r2SCAN+SOC run on Hf10In3Sb3 in P-62m, #189, Ga incorporated on the In sublattice (GaIn), 1 in 6 (remark: doubtful: it includes the strain energy of another functional's geometry) finished: substitution energy = -0.81 eV
PBEsol run on TiMo4 in R-3m, #166, Ag incorporated on the Ti sublattice (AgTi), 1 in 7 finished: substitution energy = 2.59 eV
HSE06 run on Ba2CdPoO6 in Fm-3m, #225, Cl incorporated on the O sublattice (ClO), 1 in 24 (remark: doubtful) finished: substitution energy = 1.49 eV
r2SCAN+D3(BJ)-ATM run on HfTiSi2O8 in Pm, #6, S incorporated on the O sublattice (SO) (site 8 of 8), 1 in 32 finished: substitution energy = 4.90 eV
HSE06 run on Zr2Ni2Si3 in P21/m, Hf substituting for Zr (9-fold site), 1 in 8 finished: substitution energy = 0.43 eV
LDA run on Ca2Cu4GeAs3 in C222, #21, Pb incorporated on the As sublattice (PbAs) (4-fold site), 1 in 9 (remark: doubtful: it includes the strain energy of another functional's geometry) finished: substitution energy = 0.96 eV
MS0 run on Rb2NaScBr6 in I4/m, #87, I incorporated on the Br sublattice (IBr) (2-fold site), 1 in 30 (remark: doubtful: it includes the strain energy of another functional's geometry) finished: substitution energy = 0.68 eV
PBEsol run on Sn2GeSi11 in P1, #1, In incorporated on the Sn sublattice (InSn) (next to 2 Si and 2 Sn), 1 in 4 finished: substitution energy = -0.06 eV